With PBE, we obtain for a (101̄0)-oriented surface of wurtzite GaN (8.4 Å film) an IP of 5.6 eV. Measurements on GaN (P63mc) find an ionisation energy of 7.5 eV (p-type; sum of electron affinity and band gap). With LDA, we obtain for a sheet of CrPS₄ in No. 12 (2 layers) an IP of 5.6 eV. With HSE06@PBE, we obtain for the (11-20) surface of CuPt-ordered Ga2PAs in R3m (4.0 Å film) an IP of 5.8 eV. Calculations on the (100) surface of SnSi2Ge3 in I-4m2 (4.0 Å film, hydrogen-capped) with PBE yield an IP of 4.7 eV.